* rhombohedral Te3Se3 (space group R3, #146), Sb_Te center: r²SCAN+rVV10, against HSE06's band edges defect's donor level, below the conduction-band bottom 1.04 eV, defect's acceptor level, above the valence-band top 0.24 eV, defect's deepest level, from the nearer band edge 0.24 eV